Simulation summary

harmonic transition-state theory on RPBE//rev-vdW-DF2 predicts that the reaction AlH3(N(CH3)3)* → AlH2(N(CH3)3)* + H* on Al/Ni-terminated NiAl(110) precovered with 2.4 dmap per nm² (1.64 nm² cell, dmap: 1-dimethylamino-2-propoxide) (remark: the layer has a lower arrangement that the search missed; may be too fast, as any rise to the separated fragments isn't counted) has a log10(k_f/s⁻¹) at 200 °C of 12.8, a log10(k_f/s⁻¹) at 300 °C of 12.9 and a log10(k_f/s⁻¹) at 400 °C of 12.9. harmonic transition-state theory on RPBE//rev-vdW-DF2 predicts that cyclo[C(CH3)N(CH3)SiH2N(CH3)]* + * → cyclo[C(CH3)N(CH3)SiHN(CH3)]* + H* on Ni/Si-terminated NiSi(010), Miller indices referred to axes with b < a < c has a log10(k_f/s⁻¹) at 200 °C of 9.1, a log10(k_f/s⁻¹) at 300 °C of 9.8, a log10(k_f/s⁻¹) at 400 °C of 10.4 and a log10 of the reverse rate constant in s⁻¹ at 300 °C, per site at unit coverages of 8.0. harmonic transition-state theory on r2SCAN+rVV10//rev-vdW-DF2 gives the reaction Pt(CH3)2(cod)* + H* → Pt(CH3)(cod)* + CH4* on Pt(111) (cod: 1,5-cyclooctadiene) (remark: the same calculation in rev-vdW-DF2 missed its lab check on barriers) a 200 °C forward rate constant per site at unit coverages, log10(k/s⁻¹) of 3.4, a 300 °C forward rate constant per site at unit coverages, log10(k/s⁻¹) of 5.2, a 400 °C forward rate constant per site at unit coverages, log10(k/s⁻¹) of 6.4 and a log10 of the reverse rate constant in s⁻¹ at 300 °C, per site at unit coverages of 0.1. harmonic transition-state theory on rev-vdW-DF2 gives the reaction cyclo[C(CHC)CCCHCH]* → cyclo[CCCCHCH]* + CHC* on Ru(10-15) precovered with 8.9 O per nm² (simulation cell of 1.35 nm² in the surface plane) (remark: this method missed its lab check on clean surfaces' barriers; the layer rearranges into a higher form than its reference, and a lower one may exist; the search may have missed a lower arrangement of the layer) a log10(k_f/s⁻¹) at 200 °C of -2.0, a log10(k_f/s⁻¹) at 300 °C of 0.7, a log10(k_f/s⁻¹) at 400 °C of 2.6 and a log10 of the reverse rate constant in s⁻¹ at 300 °C, per site at unit coverages of 6.5. harmonic transition-state theory on optB88-vdW//rev-vdW-DF2 gives the reaction IrCp(CO)2* → Ir(CO)2* + (Cp)* on Ir(111) precovered with 5.6 CO per nm² (simulation cell of 1.61 nm² in the surface plane) (remark: the same calculation in rev-vdW-DF2 missed its lab check on clean surfaces' barriers; an adsorbate's ring lies on the surface, and has nearly left its metal; may be too fast, as any rise to the separated fragments isn't counted) a log10(k_f/s⁻¹) at 200 °C of 7.5, a log10(k_f/s⁻¹) at 300 °C of 8.5 and a log10(k_f/s⁻¹) at 400 °C of 9.2. harmonic transition-state theory on rev-vdW-DF2 gives the cyclo[CH(SiCl3)CHCHCHCH]* → (Cp)* + SiCl3* step on an Si-terminated ZrSi2(021) slab in the c < a < b setting (remark: this method missed its lab check on barriers) a log10(k_f/s⁻¹) at 200 °C of -2.5, a log10(k_f/s⁻¹) at 300 °C of 0.5, a log10(k_f/s⁻¹) at 400 °C of 2.6, a log10 of the reverse rate constant in s⁻¹ at 300 °C, per site at unit coverages of -5.0 and a log₁₀ of the surface reaction probability per collision from the gas phase at 300 °C of -6.0. harmonic transition-state theory on rev-vdW-DF2 predicts that the reaction Rh(EtCp)(chd)* → Rh(cyclo[C(CHCH3)CHCHCHCH])(chd)* + H* on Rh(211) precovered with 11.2 H per nm² (1.78 nm² cell, chd: 1,3-cyclohexadiene) (remark: this method missed its lab check on clean surfaces' barriers; may be too fast, as any rise to the separated fragments isn't counted) has a log10(k_f/s⁻¹) at 200 °C of 8.3, a log10(k_f/s⁻¹) at 300 °C of 9.1, a log10(k_f/s⁻¹) at 400 °C of 9.6 and a log₁₀ of the reaction probability per gas-surface collision at 300 °C, without blocking by the layer of 0.0. harmonic transition-state theory on RPBE//rev-vdW-DF2 predicts that the reaction CHCHCHCHCHCCHCH* → CHCHCCHCH* + CHCHCH* on Al/Cu-terminated η2-CuAl(001) (axes b < c < a) (remark: the surface itself rearranges) has a log10(k_f/s⁻¹) at 200 °C of 1.7, a log10(k_f/s⁻¹) at 300 °C of 3.6, a log10(k_f/s⁻¹) at 400 °C of 5.0 and a log10 of the reverse rate constant in s⁻¹ at 300 °C, per site at unit coverages of 0.8. harmonic transition-state theory on r2SCAN+rVV10//rev-vdW-DF2 gives the dissociation of adsorbed H2 into 2 H adatoms on Mo(110) with NH preadsorbed at 12.5 nm⁻² (simulation cell of 1.12 nm² in the surface plane) (remark: the same calculation in rev-vdW-DF2 missed its lab check on clean surfaces' barriers) a log10(k_f/s⁻¹) at 200 °C of 11.9, a log10(k_f/s⁻¹) at 300 °C of 11.6, a log10(k_f/s⁻¹) at 400 °C of 11.5, a log10 of the reverse rate constant in s⁻¹ at 300 °C, per site at unit coverages of 6.5 and a log₁₀ of the reaction probability per gas-surface collision at 300 °C, without blocking by the layer of -0.7. harmonic transition-state theory on RPBE//rev-vdW-DF2 gives SiF2CH3* → CH3* + SiF2* on the Si/Ti-terminated C54-TiSi2(131) surface, indexed with a < b < c a log10(k_f/s⁻¹) at 200 °C of 5.6, a log10(k_f/s⁻¹) at 300 °C of 6.9, a log10(k_f/s⁻¹) at 400 °C of 7.9 and a log10 of the reverse rate constant in s⁻¹ at 300 °C, per site at unit coverages of 9.3. harmonic transition-state theory on r2SCAN+rVV10//rev-vdW-DF2 gives CH2N* → HCN* + H* on the Al-terminated Ni2Al3(10-11) surface (remark: the same calculation in rev-vdW-DF2 missed its lab check on barriers) a log10(k_f/s⁻¹) at 200 °C of 0.7, a log10(k_f/s⁻¹) at 300 °C of 2.9, a log10(k_f/s⁻¹) at 400 °C of 4.4 and a log10 of the reverse rate constant in s⁻¹ at 300 °C, per site at unit coverages of 3.4. harmonic transition-state theory on RPBE//rev-vdW-DF2 gives the surface reaction AlH(CH3)2Cl* → Al(CH3)2Cl* + H* over θ-CuAl2(101) (Al/Cu termination) (remark: a bond is so stretched that an adsorbate may be little more than its pieces; no saddle was found on the path) a log10(k_f/s⁻¹) at 200 °C of 9.7, a log10(k_f/s⁻¹) at 300 °C of 10.4 and a log10(k_f/s⁻¹) at 400 °C of 10.9.